First-principles data

Stillinger-Weber (force field) gives Hg3CdTe4 (space group Pc) a bulk modulus of 42 GPa.

GGA-PBEsol predicts that the (100) surface of ThIrSi3 (space group I4mm) (8.5 Å thick layer) has a surface energy of 1.51 J/m².

GGA-PBEsol gives the (11-20) surface of Mn2Co2SiGe (space group P-6m2) (4.0 Å thick layer) a mean distance to the nearest neighbour of 2.427 Å, a distance between the film's outermost nuclei of 2.469 Å and a shortest distance between two atoms of 2.374 Å.

HISS predicts that the (100) surface of Ba5SSe4 (space group Immm) (6.9 Å thick layer) has an electron affinity of 2.06 eV.

PET-OMat-S (machine-learned potential) gives HfTiSi (space group P-62m) (remark: without LO-TO splitting) a top optical phonon of 433 cm⁻¹.

GGA-PBEsol predicts that InGa2BAs4 (space group Cm) has an energy of formation of -0.06 eV per atom.

LDA predicts that an oxygen-on-nitrogen substitution (O_N) (site 2 of 2) in Ti8Al4CN3 (space group P-3m1) (doped with 16.7% oxygen) has a density of states within about 0.4 eV of the Fermi level of 0.455 states/eV per atom.

GGA-PBEsol gives TiMn2Ga5 (space group I4/mmm) a density of states within about 0.2 eV of the Fermi level of 0.427 states/eV per atom, a spin polarisation near the Fermi level of -3.18 %, a shear modulus (Hill average) of 78.83 GPa, a Young's modulus (Hill average) of 196.6 GPa, an elastic constant C11 of 220.1 GPa and an elastic constant C12 of 96.15 GPa.

HSE predicts that CrGe2F6 (space group P-1) has a net moment of 0.44 μB per atom.

r²SCAN gives Fe substituting for Co (site 2 of 2) in Co6Hf2ZrSi6 (space group C2/m) (1 in 12) a density of states within about 0.4 eV of the Fermi level of 0.471 states/eV per atom.

GGA-PBEsol gives SnGeSi5C3 (space group Cm) a density of states within about 0.4 eV of the Fermi level of 0.130 states/eV per atom and an energy of mixing from SnGeSi8 and SnGeC8 in the Cm structure of -110.6 meV/atom.

r²SCAN gives Co substituting for Pt in Fr2PtH2 (space group I4/mmm) (1 in 5) a net spin moment of the cell of 1 μB and a largest spin moment on one atom of 1.156 μB.